Calculations on the reaction HiPr-amd* → iPr-amd* + H* on Ni/Si-terminated NiSi(010) (axes b < a < c) (HiPr-amd: N,N'-diisopropylacetamidine, iPr-amd: N,N'-diisopropylacetamidinate) with RPBE//rev-vdW-DF2 (remark: may include a sideways shift of the top layer, which this method favours) yield an activation barrier from the adsorbed reactant of 1.27 eV and an energy of the transition state relative to the gas-phase reactant of 0.93 eV.
With optB88-vdW//rev-vdW-DF2, we obtain for the dissociation of adsorbed Si₃H₈ into adsorbed SiH₃SiH₂ and SiH₃ on the Co/Si-terminated CoSi(100) surface bearing 1.3 N,N'-diisopropylacetamidinate (iPr-amd) per nm² (1.56 nm² cell, iPr-amd: N,N'-diisopropylacetamidinate) (remark: the same calculation in rev-vdW-DF2 missed its lab check on clean surfaces' barriers; an adsorbate has partly split; an adsorbed state may be short-lived; it may split as it lands) an activation barrier from the adsorbed reactant of 0.37 eV.
With optB88-vdW//rev-vdW-DF2, we obtain for the reaction Al(CH3CH(CH2)CH3)(MeCp)* → Al(MeCp)* + CH3CH(CH2)CH3* on Al-terminated D023-ZrAl3(110) (remark: the same calculation in rev-vdW-DF2 missed its lab check; the saddle has no imaginary mode on a rigid slab) an activation barrier from the adsorbed reactant of 0.18 eV.
Calculations on the reaction Ru(acac)2* → Ru(acac)* + acac* on Al/Ru-terminated RuAl(110) (acac: acetylacetonate) with optB88-vdW//rev-vdW-DF2 (remark: the same calculation in rev-vdW-DF2 missed its lab check; a much lower path may exist; DFT didn't follow the whole path) yield an activation barrier from the adsorbed reactant of 1.68 eV.
Calculations on the reaction Mo(CH2CHCHCH2)2* → Mo(CH2CHCHCH2)(CH2CHCCH2)* + H* on Mo(110) with r2SCAN+rVV10//rev-vdW-DF2 (remark: the same calculation in rev-vdW-DF2 missed its lab check) yield an activation barrier from the adsorbed reactant of 0.62 eV.
With rev-vdW-DF2, we obtain for the reaction CH3CH(CH3)OH* → CH3CH(CH2)OH* + H* on Ru(0001) precovered with 2.0 CH2CHCHCH2 per nm² (1.02 nm² cell) (remark: this method missed its lab check on clean surfaces' barriers) an activation barrier from the adsorbed reactant of 0.81 eV and an energy of the transition state less that on the clean surface, both relative to the gas of 0.41 eV.
Calculations on SiH₃Cl* dissociation to SiH₃* + Cl* over Si-precovered, Si-terminated tetragonal WSi₂(112) (14.5 adatoms/nm²) (surface cell area 1.24 nm²) with rev-vdW-DF2 (remark: this method missed its lab check on clean surfaces' barriers; the surface itself rearranges; the layer rearranges into a lower form than its reference; an adsorbed state may be short-lived; the search may have missed a lower arrangement of the layer) yield an activation barrier from the adsorbed reactant of 0.55 eV.
Calculations on the reaction Ir(cod)(Cp)* → Ir(cyclo[CCHCHCHCH])(cod)* + H* on Ir(211) precovered with 7.7 O per nm² (1.82 nm² cell, cod: 1,5-cyclooctadiene) with rev-vdW-DF2 (remark: this method missed its lab check on clean surfaces' barriers; the barrier may be too low, as DFT didn't follow the whole path) yield an activation barrier from the adsorbed reactant of 0.58 eV.
Calculations on the HfSi(210) surface reaction CHCHC* → CCHC* + H* (Si-terminated slab, cell edges b < c < a) with rev-vdW-DF2 (remark: this method missed its lab check) yield an activation barrier from the adsorbed reactant of 1.24 eV.
Calculations on the reaction SiH3Cl* → SiH3* + Cl* on Si-terminated PtSi(011) (axes b < a < c) precovered with 3.8 CH3 per nm² (surface cell area 1.58 nm²) with optB88-vdW//rev-vdW-DF2 (remark: the same calculation in rev-vdW-DF2 missed its lab check on clean surfaces' barriers) yield an activation barrier from the adsorbed reactant of 0.60 eV, a reverse activation barrier from the separately adsorbed products of 1.92 eV, an energy of the transition state relative to the gas-phase reactant of 0.14 eV and an energy of the transition state less that on the clean surface, both relative to the gas of 0.03 eV.
With optB88-vdW//rev-vdW-DF2, we obtain for the reaction SiBr3Cl* → SiBr3* + Cl* on Mo/Si-terminated tetragonal MoSi2(110) (remark: the same calculation in rev-vdW-DF2 missed its lab check; the barrier may be too low, as DFT didn't follow the whole path) an activation barrier from the adsorbed reactant of 0.40 eV and an energy of the transition state relative to the gas-phase reactant of -2.10 eV.
With r2SCAN+rVV10//rev-vdW-DF2, we obtain for the surface reaction SiBr₂N(CH₃)₂* → N(CH₃)₂* + SiBr₂* on C54 TiSi₂(131) (Si/Ti termination, a < b < c setting) (remark: the same calculation in rev-vdW-DF2 missed its lab check; a bond is so stretched that an adsorbate may be little more than its pieces; only an estimate, as no saddle converged; a reactant or product has no intact minimum; further bonds break past the saddle) an activation barrier from the adsorbed reactant of 0.88 eV.
Calculations on the reaction Al(CH3CH(CH2)CH3)2(Me-amd)* → Al(CH3CH(CH2)CH3)(Me-amd)* + CH3CH(CH2)CH3* on Al-terminated Ni2Al3(10-11) (Me-amd: N,N'-dimethylacetamidinate) with rev-vdW-DF2 (remark: this method missed its lab check; the barrier may be too low, as DFT didn't follow the whole path) yield an activation barrier from the adsorbed reactant of 0.41 eV and an energy of the transition state relative to the gas-phase reactant of -1.94 eV.
Calculations on the surface reaction SiH₂Cl₂_ad → SiH₂Cl_ad + Cl_ad on Si-terminated Mo₃Si(110) in the presence of 14.8 coadsorbed F per nm² (surface cell area 1.35 nm²) with rev-vdW-DF2 (remark: this method missed its lab check on clean surfaces' barriers; the surface itself rearranges; the layer rearranges into a lower form than its reference; it may split as it lands; the layer has a lower arrangement that the search missed; counts from the reactant's rearranged layer; the top may be too high, as its layer is in a higher form than the reactant's; may include a further rebuilding of the surface) yield an activation barrier from the adsorbed reactant of 2.34 eV.
With RPBE//rev-vdW-DF2, we obtain for SiCl₃F(ads) → SiCl₂F(ads) + Cl(ads) on Ti₅Si₃(0001) with mixed Si/Ti termination (remark: the program warned about an electronic state; the barrier may be too low, as DFT didn't follow the whole path) an activation barrier from the adsorbed reactant of 0.00 eV and an energy of the transition state relative to the gas-phase reactant of -1.02 eV.
With RPBE//rev-vdW-DF2, we obtain for the reaction Rh(C2H4)2(acac)* → Rh(CH3C(O)CHC(CH2)O)(C2H4)2* + H* on Rh(100) (acac: acetylacetonate) an activation barrier from the adsorbed reactant of 0.70 eV and an energy of the transition state relative to the gas-phase reactant of 0.62 eV.
Calculations on AlCl₃* dissociation to AlCl₂* + Cl* on the (110) face of Al-terminated Al₃Ta carrying 8.6 CH₃O per nm² (surface cell area 1.4 nm²) with RPBE//rev-vdW-DF2 (remark: the surface itself rearranges; the layer rearranges into a lower form than its reference; it may split as it lands; the saddle has no imaginary mode on a rigid slab; counts from the reactant's rearranged layer; the top may be too high, as its layer is in a higher form than the reactant's; the reactant is unbound in this method, so this means little) yield an activation barrier from the adsorbed reactant of 3.36 eV.
With RPBE//rev-vdW-DF2, we obtain for the reaction SiH2I2* → SiHI2* + H* on Si-terminated NbSi2(10-12) precovered with 5.2 I per nm² (1.53 nm² cell) (remark: the surface itself rearranges; the reactant is unbound in this method, so this means little) an activation barrier from the adsorbed reactant of 0.96 eV.
Calculations on the reaction Al(iPr-amd)* → Al* + iPr-amd* on Al/Cu-terminated η2-CuAl(001) (axes b < c < a) (iPr-amd: N,N'-diisopropylacetamidinate) with rev-vdW-DF2 (remark: this method missed its lab check) yield an activation barrier from the adsorbed reactant of 0.63 eV.
With optB88-vdW//rev-vdW-DF2, we obtain for the elementary step AlH(CH₃)₂* → AlH(CH₃)* + CH₃* on RhAl(110) (Al/Rh termination) precovered with 3.0 CH₂CHCH₂ per nm² (surface cell area 1.01 nm²) (remark: the same calculation in rev-vdW-DF2 missed its lab check on clean surfaces' barriers; the saddle has no imaginary mode on a rigid slab) an activation barrier from the adsorbed reactant of 0.99 eV, a reverse activation barrier from the separately adsorbed products of 0.81 eV and an energy of the transition state relative to the gas-phase reactant of -1.36 eV.
Calculations on the reaction Ni(CH2CHCH2)(Cp)* → Ni(CH2CHCH2)* + (Cp)* on Si-terminated NiSi2(111) precovered with 5.2 H per nm² (surface cell area 1.15 nm²) with RPBE//rev-vdW-DF2 (remark: DFT didn't follow the whole path) yield an activation barrier from the adsorbed reactant of 0.48 eV and an energy of the transition state relative to the gas-phase reactant of 0.31 eV.
With r2SCAN+rVV10//rev-vdW-DF2, we obtain for HCHO(ads) → HCO(ads) + H(ads) on clean Si-terminated ZrSi₂(021), axes c < a < b (remark: the same calculation in rev-vdW-DF2 missed its lab check) an activation barrier from the adsorbed reactant of 1.26 eV and an energy of the transition state relative to the gas-phase reactant of -0.79 eV.
Calculations on the reaction Hf(N(CH3)2)(NH2)(Cp)* → Hf(NH2)(Cp)* + N(CH3)2* on Hf/N-terminated HfN(100) with r2SCAN+rVV10//rev-vdW-DF2 (remark: the same calculation in rev-vdW-DF2 missed its lab check) yield an activation barrier from the adsorbed reactant of 1.07 eV.
Calculations on the reaction AlH2(Me-amd)* → AlH2* + Me-amd* on Al-terminated NiAl(100) (Me-amd: N,N'-dimethylacetamidinate) with RPBE//rev-vdW-DF2 (remark: the barrier may be far too high, as the path may not begin at the reactant's lowest pose) yield an activation barrier from the adsorbed reactant of 0.57 eV and an energy of the transition state relative to the gas-phase reactant of -1.44 eV.
With rev-vdW-DF2, we obtain for the reaction Co(CH3CH(CH2)CH3)(tmeda)Cl* → Co(CH3C(CH2)CH3)(tmeda)Cl* + H* on Al/Co-terminated CoAl(110) (tmeda: tetramethylethylenediamine) (remark: this method missed its lab check; a bond is so stretched that an adsorbate may be little more than its pieces; the barrier may be far too high, as the path may not begin at the reactant's lowest pose) an activation barrier from the adsorbed reactant of 0.72 eV.
Calculations on the reaction TaCp2* → Ta(Cp)* + (Cp)* on N-terminated ε-TaN(10-11) with rev-vdW-DF2 (remark: this method missed its lab check; only an estimate, as no saddle converged) yield an activation barrier from the adsorbed reactant of 1.01 eV.
Calculations on *Co(CO)₄ decomposition to *Co(CO)₃ + *CO over the Si-terminated (111) facet of CoSi₂ already covered by 8.1 H adatoms per nm² (surface cell area 1.12 nm²) with optB88-vdW//rev-vdW-DF2 (remark: the same calculation in rev-vdW-DF2 missed its lab check on clean surfaces' barriers; the layer has a lower arrangement that the search missed) yield an activation barrier from the adsorbed reactant of 0.42 eV and an energy of the transition state relative to the gas-phase reactant of -1.42 eV.
With rev-vdW-DF2, we obtain for the reaction CH3O* → HCHO* + H* on Si-terminated Mo5Si3(110) (remark: this method missed its lab check) an activation barrier from the adsorbed reactant of 1.48 eV.
With rev-vdW-DF2, we obtain for the reaction SiN(CH3)2* → N(CH3)2* + Si* on Ru/Si-terminated CsCl-type RuSi(110) precovered with 14.4 Si per nm² (0.97 nm² cell) (remark: this method missed its lab check on clean surfaces' barriers; the surface itself rearranges) an activation barrier from the adsorbed reactant of 0.80 eV and an energy of the transition state less that on the clean surface, both relative to the gas of 0.34 eV.
With r2SCAN+rVV10//rev-vdW-DF2, we obtain for the CH₃CH(CH₃)N* → CH₃C(CH₃)N* + H* step on a θ-CuAl₂(101) slab with mixed Al/Cu termination (remark: the same calculation in rev-vdW-DF2 missed its lab check) an activation barrier from the adsorbed reactant of 1.41 eV.
With optB88-vdW//rev-vdW-DF2, we obtain for the reaction Ni(CH2CHCH2)(Cp)* → Ni(CH2CCH2)(Cp)* + H* on Ni-terminated δ-Ni2Si(100) (axes b < a < c) precovered with 13.4 Si per nm² (surface cell area 1.05 nm²) (remark: the same calculation in rev-vdW-DF2 missed its lab check on clean surfaces' barriers; the surface itself rearranges) an activation barrier from the adsorbed reactant of 2.54 eV and an energy of the transition state relative to the gas-phase reactant of 0.21 eV.
With RPBE//rev-vdW-DF2, we obtain for the surface reaction Si₂Cl₆(a) → 2 SiCl₃(a) on Si-terminated TaSi₂ (10-12) precovered with 7.9 Cl per square nanometre (surface cell area 1.53 nm²) (remark: the surface itself rearranges; the layer rearranges into a lower form than its reference; an adsorbed state may be short-lived; the barrier may be too high, as the path starts above the reactants' lowest state; counts from the reactant's rearranged layer; the top may be too high, as its layer is in a higher form than the reactant's; may include a further rebuilding of the surface; DFT didn't follow the whole path; the reactant is unbound in this method, so this means little) an activation barrier from the adsorbed reactant of 4.57 eV.